anatase TiO2 in I41/amd, substitutional nickel on the titanium site (NiTi), charge +2, spin 1, about C2 symmetry, nucleus: Ni with 6 O at 1.84 to 1.86 Å, part of the defect, 1.84 Å from the atom with the most spin
functional: r²SCAN on HSE06 geometries
remark: not checked against measurements; a lower, rearranged state exists
quadrupole coupling eQVzz/h of ⁶¹Ni: -18.0 MHz

alpha-Al2O3, interstitial nickel (Ni_i), charge +3, spin 1/2, about Ci symmetry, nucleus: Ni with 6 O at 1.85 to 1.98 Å and 2 Al at 2.27 to 2.28 Å, part of the defect and with the most spin
functional: PBEsol on HSE06 geometries
remark: not checked against measurements
quadrupole coupling eQVzz/h of ⁶¹Ni: -44.3 MHz